Ta48C12N40 in amorphous form (melt-quenched, atoms at rest) was studied in LDA + Kubo-Greenwood on PBEsol geometries (remark: the same calculation in r2SCAN missed its lab check on glasses; the true value may be far higher, owing to localization; some light atoms bonded to each other; a learned potential made the glass), where its electrical resistivity in the T → 0 limit equals 285 uOhm cm.

Within harmonic transition-state theory on r²SCAN+rVV10//rev-vdW-DF2, Ni(CO)4(a) → Ni(CO)3(a) + CO(a) at the Al-terminated NiAl(100) surface (remark: the same calculation in rev-vdW-DF2 missed its lab check on barriers; it probably has a faster way to split; no saddle, as the path falls straight to the products) is found to have a 200 °C forward rate constant, log10(k/s⁻¹) of 12.6, a 300 °C forward rate constant, log10(k/s⁻¹) of 12.7, a 400 °C forward rate constant, log10(k/s⁻¹) of 12.8, a log10 of the backward rate constant in site⁻¹ s⁻¹ at 300 °C and unit coverages of 2.7 and a log10 of the fraction of gas-phase collisions with the surface that lead to reaction at 300 °C of 0.0.

Sn migration by the vacancy mechanism in V2N (P-31m) (on V's site, paired with a vacancy of V, rich limits set by the pure elements or spontaneous vacancies, ignoring other compounds) was studied in RPBE on r²SCAN geometries (remark: the same calculation in r2SCAN missed its lab check; diffusion in real samples may be far faster), where its diffusion activation energy at the equilibrium vacancy concentration under V-rich conditions equals 4.60 eV and its diffusion activation energy at the equilibrium vacancy concentration under N-rich conditions equals 3.33 eV.

Within r²SCAN+rVV10, a 3-atom Zn cluster on α-cristobalite SiO2(101) with 4.9 single silanols per nm² (lowest flat-lying form) is found to have a r_min(Zn-Zn) within the cluster of 2.67 Å, a shortest distance to a surface H atom of 2.80 Å, an overall charge state of the cluster from Bader charge analysis of 0.13 e, a Σm_Hirshfeld over the cluster atoms (spin only) of 0.0 Bohr magnetons and a cluster adhesion energy referenced to the unrelaxed gas-phase cluster in its supported shape (positive means bound) of 0.49 eV.

Within ωB97M-V/SMD//B3LYP-D4, the aqueous cleavage of the Si-O bond of Si(OH)-O at a corner of the cube Si8O12, whose other corners bear H (a cluster model of SiO2) by HF2⁻ (3 further explicit waters, etchant at 1 mol/L, associative path) (remark: this method missed its lab check; the change with temperature is unreliable) is found to have a maximum Gibbs energy rise from the reactants or any minimum to a later transition state at 80 °C of 63.2 kJ mol⁻¹ and a base-10 logarithm of the per-bond Eyring rate in s⁻¹ at 80 °C and an etchant concentration of 1 mol L⁻¹ of 3.5.

the surface reaction cyclo[CH2CH2CH2CH2CH2CH2CHCH](ads) → cyclo[CH2CH2CH2CHCH2CH2CHCH](ads) + H(ads) on Ir(100) was studied in harmonic transition-state theory on rev-vdW-DF2 (remark: this method missed its lab check on barriers), where its 200 °C forward rate constant, log10(k/s⁻¹) equals 7.5, its 300 °C forward rate constant, log10(k/s⁻¹) equals 8.3, its 400 °C forward rate constant, log10(k/s⁻¹) equals 8.9, its log10 of the backward rate constant in site⁻¹ s⁻¹ at 300 °C and unit coverages equals 5.9 and its log10 of the fraction of gas-phase collisions with the surface that lead to reaction at 300 °C equals 0.0.

Within HSE06-D3(BJ)//r²SCAN+rVV10, the etch step (*Si)2SiF2 + Cl(g) → (*Si)SiClF2 + *Si• (Cl• breaking the Si-Si back bond; once the site has reacted with 1 F2) on Si(111) terminated with one F per outermost Si atom (1.15 nm² cell) (remark: not checked against measurements; an adsorbed atom starts beneath the surface; its electronic state is in doubt; without the halogen atom's spin-orbit coupling) is found to have a reaction energy from the separated reactants to the product of -2.26 eV.

Within TASK on r²SCAN geometries, InGaZnO4 in the R3m structure with 2.78% Br occupancy of the O positions (dopant density 1.4×10²¹ cm⁻³) (crystal with Ga and Zn in separate layers, periodic array of neutral dopants, site beside 1 Ga and 3 Zn, at the undoped r2SCAN lattice, site symmetry m, no spin-orbit coupling) (remark: the same calculation in HSE06 missed its lab check) is found to have a computed doping-induced band gap change between the host-like band edges of 0.105 eV.

Within LDA, layered hexagonal (held flat) ZnS with Cd on 16.7% of the cation sites (stress-free, one quasi-random Zn40Cd8S48 cell) (remark: not checked against measurements) is found to have a relative energy (wurtzite phase = 0) of 332.4 meV per formula unit.

A surface Hf atom (bonded to 4 O and 2 F, and to N of the adsorbate; 1.0 Å below the adsorbate-free surface's top heavy atom) beside intact adsorbed pyridine on monoclinic HfO2 with a fluorinated (001) face carrying bridging fluorine at an areal density of 7.6 nm⁻² (coverage 0.95 per nm²) was studied in r²SCAN+rVV10 (remark: one of several forms of this termination; the surface is metastable, as it has a lower form), where its minimum Hf–O bond length equals 1.94 Å, its maximum Hf–O bond length equals 2.27 Å, its minimum Hf–F bond length equals 2.10 Å, its maximum Hf–F bond length equals 2.16 Å and its distance from surface Hf to the bonded N atom of the adsorbate equals 2.36 Å.

Within harmonic transition-state theory on r²SCAN+rVV10//rev-vdW-DF2, the elementary step Co(CH3C(O)CHC(CH2)O)(acac)2* -> Co(acac)2* + CH3C(O)CHC(CH2)O* over Co(0001) (acac: acetylacetonate) (remark: the same calculation in rev-vdW-DF2 missed its lab check on barriers; its magnetic state may differ from rev-vdW-DF2's; close to its periodic image, so may depend on the cell's size; only an estimate, as no saddle converged) is found to have a 200 °C forward rate constant, log10(k/s⁻¹) of -7.7, a 300 °C forward rate constant, log10(k/s⁻¹) of -4.4, a 400 °C forward rate constant, log10(k/s⁻¹) of -2.1 and a log10 of the backward rate constant in site⁻¹ s⁻¹ at 300 °C and unit coverages of -1.4.

Within r²SCAN+rVV10, an F atom (in F4Mo; bonded to Mo, and to Ta of the surface; one of 4 alike) of reacted MoF6 (split into F4Mo (on Ta) and 2 × F (on Ta)) on bare Ta(110) (coverage 0.81 per nm²) (remark: other products may be lower) is found to have a bond distance R(F–Mo) of 2.04 Å, a bond length between adsorbate F and surface Ta of 2.14 Å and a perpendicular height above the outermost heavy atom of the adsorbate-free substrate of 2.1 Å.

Within r²SCAN, an O atom (bonded to 2 In and 1 Ga; 2.86 Å from the defect) at interstitial H (charge -1; as H on metal; nearest metals Ga at 1.7 Å, In at 1.9 Å, In at 2.4 Å, Ga at 2.9 Å and Ga at 3.4 Å) in amorphous oxide of In and Ga in the atomic ratio 1:2 (remark: not checked against measurements; a learned potential made the glass; usually not the lowest form at this charge; without the cell's charged background, about 0.2 eV higher per unit of positive charge; with the core hole its sign may differ) is found to have an O 1s XPS binding energy shift (initial-state approximation) referenced to the mean of all O sites in the defect-free film of -0.41 eV and an O 1s binding energy shift in the initial-state approximation, relative to the same atom without the defect of -0.27 eV.

A Ga atom (bonded to 4 O at 1.81 to 1.86 Å) in In-Ga-Zn oxide (amorphous, 1:4:1 metal atomic ratio) (defect-free, quenched sample 8) was studied in r²SCAN with semicore states (remark: such values missed their lab check; a learned potential made the glass), where its quadrupole interaction constant C_Q of the ⁷¹Ga nucleus equals 19.2 MHz.

A Ga atom (bonded to 4 O at 1.84 to 1.90 Å) in In-Ga-Zn oxide (amorphous, 2:1:3 metal atomic ratio) (defect-free, quenched sample 5) was studied in LAK on r²SCAN geometries (remark: such values missed their lab check; a learned potential made the glass), where its quadrupole interaction constant C_Q of the ⁷¹Ga nucleus equals -12.2 MHz.

Within r²SCAN, wurtzite-structure AlN containing 8.33 at.% zinc and 8.33 at.% hafnium relative to total cations ((0001) film at 0% biaxial strain, one quasi-random Al40Zn4Hf4N48 cell, uniform polarization reversal through the layered hexagonal structure) (remark: not checked against measurements) is found to have an energy barrier for polarization reversal of 363.1 meV per formula unit, an energy of the switched state relative to the initial state, with the dopant sites unchanged of 2.3 meV per formula unit and a half the switched polarization along c of 125.5 μC cm⁻².